Computed values

Calculations on PbZn4Te5 in Imm2, no. 44 with SG4 yield a m_e* of 0.64 mₑ.

With LDA (VWN), we obtain for CsSnSb in R3m, no. 160 (remark: doubtful: the gap is so narrow that the bands may be inverted) a m_e* of 0.23 mₑ.

With r²SCAN, we obtain for InGaAl2P2Sb2 in Pm a m_e* of 0.16 mₑ.

Calculations on NbV3O10 in P1, no. 1 with HSE yield a m_e* of 0.97 mₑ.

With GGA-PBEsol, we obtain for Mg2CuAlSe4 in I-42m, no. 121 a m_e* of 0.15 mₑ.

Calculations on SbInF6 in R-3 with EV93 (remark: doubtful) yield a m_e* of 0.64 mₑ.

Calculations on In3Al2P5 in I-4m2, no. 119 with DFT-LDA yield a m_e* of 0.19 mₑ.

Calculations on CsRbS in P4_2/mmc, no. 131 with r²SCAN yield a m_e* of 0.36 mₑ.

Calculations on K2Sb2STe2Se in P1, no. 1 with optB86b-vdW yield a m_e* of 0.40 mₑ.

With GGA-PBEsol, we obtain for B4As3P in P-43m, no. 215 a m_e* of 0.30 mₑ.

Calculations on AgBGeO4 in I-4 with GGA-PBEsol yield a m_e* of 0.38 mₑ.

Calculations on ScInAl2N4 in Cm, no. 8 with TASK yield a m_e* of 0.67 mₑ.